{"compound": "NiZnTi2O6", "space_group": "R3", "system": "-3% uniaxial strain along [1-100]", "method": "PBEsol", "maximum site-projected spin moment [μB]": 1.488, "strain-induced change in total energy [meV per atom]": 6.766, "applied uniaxial stress (σ > 0 for tension) [GPa]": -6.975}
{"compound": "CuIn2GeO6", "space_group": "P-6m2", "system": "+3% biaxial strain in the (11-20) plane, other dimensions held", "method": "PBEsol+D3(BJ)", "maximum site-projected spin moment [μB]": 0.585}
{"compound": "hexagonal Gd2O3", "space_group": "P-3m1", "system": "+1% biaxial strain in the (0001) plane", "method": "LDA (VWN)", "maximum site-projected spin moment [μB]": 6.875}
{"compound": "Ni6Cr2As3", "space_group": "Pmmn", "method": "PBE", "maximum site-projected spin moment [μB]": 2.650}
{"compound": "rutile VO2", "space_group": "P42/mnm", "method": "HSE06", "maximum site-projected spin moment [μB]": 0.828}
{"compound": "AlMn", "space_group": "Pm-3m", "method": "PBE", "remark": "not the ground state", "maximum site-projected spin moment [μB]": 2.315, "experimental value": "AlMn (τ, P4/mmm): ordered moment = 1.94 μB (for Mn)"}
{"compound": "spinel Cr2ZnO4", "system": "biaxially strained by +2.4% in the (001) plane, cell otherwise fixed", "method": "optB86b-vdW+U", "remark": "not the ground state", "maximum site-projected spin moment [μB]": 2.947}
{"compound": "Fe2Cu2Li4O7", "space_group": "C2/c", "method": "r2SCAN", "maximum site-projected spin moment [μB]": 4.080}
{"compound": "AlMnLa2O6", "space_group": "P4/mmm", "system": "8 GPa", "method": "HSE06", "remark": "doubtful", "maximum site-projected spin moment [μB]": 3.317}
{"compound": "BaCa2Co6O12", "space_group": "P-6", "method": "PBE+U", "maximum site-projected spin moment [μB]": 2.980}
{"compound": "GaEu3O", "space_group": "Pm-3m", "method": "PW91", "maximum site-projected spin moment [μB]": 7.228}
{"compound": "Ti2Cr2AgCuS8", "space_group": "Imm2", "system": "uniaxially strained by +3% along [100]", "method": "r2SCAN+rVV10", "maximum site-projected spin moment [μB]": 2.996}